Computed values

r2SCAN gives Mg5Rh2Au (Pbam) a bare conduction-electron plasma energy Ep of 4.19 eV, a smallest principal Drude plasma energy ħω_p of 4.00 eV, a lowest plasmon energy ħω_pl of 12.94 eV, a LSPR quality factor −ε′/ε″ (λ = 633 nm) of 0.21, a solar energy absorption of an opaque layer of 36 % and a luminous transmittance T_lum for a 10 nm thin film of 29 %.
r2SCAN+U predicts that MnRhIrO6 (P-31c) has a C11 of 208 GPa, a C12 of 66.1 GPa, a C13 of 62.3 GPa, a C33 of 145 GPa, a C44 of 49.5 GPa and a C15 of -37.7 GPa.
r2SCAN predicts that Ca3MoO6 (R-3) has a K/G of 2.28, a longitudinal wave velocity of 7.04 km s⁻¹, a S-wave velocity VS of 3.70 km s⁻¹, an average sound speed v_avg of 4.14 km s⁻¹, a Debye temperature (ΘD) of 514 K and a minimum lattice contribution to the thermal conductivity of 1.4 W/(m·K).
r2SCAN predicts that SmIrGe2 (Immm) has a reflectance at 450 nm of 43 %, a reflectance at 550 nm of 42 %, a reflectance at 633 nm of 44 % and a reflectance at 650 nm of 43 %.